DFT results

formula	system	theory	remark	E(+1/0) − E_V, with E_V of In₀.₅Ga₀.₅As [eV]	E(+1/-1) − E_V, with E_V of In₀.₅Ga₀.₅As [eV]
interstitial H near the interface of Al2O3 on cation-terminated In0.5Ga0.5As(001)	4.4 Å into the amorphous Al2O3 from interface 1, the upper cation-terminated (001) face of In0.5Ga0.5As against Al2O3, bonded to 1 O at charge +1, bonded to 1 Al at charge -1	DFT (r2SCAN)	one site in one model; one charge is only metastable; not converged with the cell's size; its depth differs with its charge; the same calculation in HSE06 missed its lab check	3.33	1.19